Crystal	Symmetry	Case	Method	Remark	Result	lab value
Al2GaP3(010) slab	Cc	17.5 Å thick layer	HSE06@PBE	-	electron affinity 4.19 eV	-
HfO3Sn	R-3	two-dimensional (2D) nanosheet, 1 ML	r²SCAN+rVV10	-	ionisation energy 5.86 eV	-
B2 cobalt monoaluminide(110) slab	-	10.1 Å thick layer	PBE	-	⟨d_NN⟩ 2.445 Å; film thickness (nucleus to nucleus) 8.301 Å; shortest interatomic distance d_min 2.405 Å	-
GaInS2	R3m	two-dimensional (2D) nanosheet, 2 layers thick	HSE06	doubtful	electron affinity 3.87 eV	-
hafnium(IV) telluride	P-3m1	Te_Hf⁰, 27-atom host supercell, Hf-rich regime	PBE	doubtful: it includes the strain energy of another functional's geometry	defect formation energy 5.34 eV	-
alpha-calcium metal(110) slab	-	17.4 Å thick layer	PBEsol	-	film thickness (nucleus to nucleus) 15.32 Å	-
Hf3ZrO8	I-42m	-	SevenNet-0 (machine-learned potential)	-	V/N 11.4 Å^3/atom	-
GeSiTi2(100) slab	C2/m	4.4 Å thick layer	PBEsol	-	WF 3.69 eV	-
ε-cobalt monosilicide	-	Zn_Co, 1-in-16 replacement	MACE-MPA-0 (machine-learned potential)	-	substitution energy 2.61 eV	-
LiSbS2	C2/c	-	PBE	doubtful: it includes the strain energy of another functional's geometry	enthalpy of formation -0.67 eV per atom	-
Co6NbTi	P4/mmm	Ta_Nb, 1-in-4 replacement	LDA	-	near-Fermi-level density of states (DOS, window half-width ≈ 0.4 eV) 1.340 states/eV per atom	-
rhodium(IV) oxide(110) slab	P4_2/mnm	6.3 Å thick layer	PBEsol	-	near-Fermi-level density of states (DOS, window half-width ≈ 0.2 eV) 0.794 states/eV per atom	-
TaW3Si8	Fmmm	Ga substituting for Si (next to 5 Si and 5 W), 1 in 16	PBE	-	near-Fermi-level density of states (DOS, window half-width ≈ 0.4 eV) 0.258 states/eV per atom	-
C2NbTa(11-20) slab	P-6m2	7.4 Å thick layer	r²SCAN	-	surface energy σ 2.47 J/m2	-
AlN3ScY(11-20) slab	P3m1	9.5 Å thick layer	HSE06	-	computed minimum vertical band gap 2.138 eV	-
Ag3Au(11-20) slab	R-3m	4.3 Å thick layer	BLYP	doubtful	near-Fermi-level density of states (DOS, window half-width ≈ 0.2 eV) 0.276 states/eV per atom	-
Al2CNTi2(010) slab	Imm2	4.2 Å thick layer	PBEsol	-	near-Fermi-level density of states (DOS, window half-width ≈ 0.2 eV) 0.649 states/eV per atom	-
hafnium zirconate(010) slab	Pc	10.1 Å thick layer	LDA	-	ionisation energy 7.21 eV	-
BiSbSnTe4	R3m	-	SCAN	doubtful: the gap is so narrow that the bands may be inverted	conduction-band effective mass 0.13 m_0	-
L12 Ni3Pd	-	-	MACE-MPA-0 (machine-learned potential)	-	arithmetic mean of the Voigt and Reuss shear moduli 88.56 GPa; E_Hill 230.5 GPa; c11 266.4 GPa; c12 157.0 GPa; c44 122.3 GPa; Poisson's ratio (Hill) 0.301	-
silicon(IV) oxide	-	thin (110)-oriented layer, ~9 Å thick, outermost O replaced by S	RPBE	-	WF 3.87 eV	-
Cd2PbSeTe2	Cm	-	r²SCAN	doubtful	conduction-band effective mass 0.38 m_0	-
Mg2HgZnSe4	Cm	(010) surface, 4.2 Å film	SevenNet-l3i5+D3(BJ) (machine-learned potential)	-	surface energy σ 0.44 J/m2	-
diamond (carbon)	-	(111) slab, hydrogen-terminated film, 8.2 Å thick	HSE03	-	computed minimum vertical band gap 3.394 eV	bulk C (diamond, Fd-3m): smallest direct gap 7.3 eV (298 K)